DFT results

Compound, Space group, Functional, Result
Al8PdHf2, P4/mmm, r²SCAN, Pd–Al nearest-neighbor distance 2.52 angstrom; minimum Al–Al interatomic distance 2.84 angstrom; Hf–Al nearest-neighbor distance 2.86 angstrom
Mg4YLa3, P4/mmm, r²SCAN, ε_2^inter(3 eV) 9.6; ε_2^inter(5 eV) 4.4
AlNi12VTi2, P-6m2, r²SCAN, electric field gradient V_zz at Ti -0.82 ×10²¹ V/m²; Ti quadrupolar asymmetry parameter η_Q 0.00; Ti NQCC (absolute value) 4.91 MHz; highest Ti NQR frequency 1.05 MHz; electric field gradient V_zz at V -1.40 ×10²¹ V/m²; V quadrupolar asymmetry parameter η_Q 0.00
In4Cu2Sc3, C2/m, r²SCAN, local magnetic moment on Cu 0.03 Bohr magnetons
C17H13NO3, P-1, r²SCAN+rVV10, E_hull 225 meV/atom; atomisation energy per atom 5.28 eV atom⁻¹; D_calc 1.47 g/cm^3
C16H10N4O4, P-1, r²SCAN+rVV10, avg. Bader charge (C) 0.55 e; avg. Bader charge (H) 0.09 e; avg. Bader charge (O) -1.18 e; avg. Bader charge (N) -1.24 e
MnHC2O3, P21/c, r²SCAN, d(log moment)/d(log volume) 0.05; modulus of hydrostatic compression 47.3 GPa
GaTi2C, R3m, r²SCAN, number of electrons in occupied 3d states per Ti atom 2.8; band center ε_3d − E_F of occupied Ti states -2.27 eV; number of electrons in occupied 4s states per Ga atom 1.2; band center ε_4s − E_F of occupied Ga states -5.84 eV; number of electrons in occupied 4p states per Ga atom 2.3; band center ε_4p − E_F of occupied Ga states -2.53 eV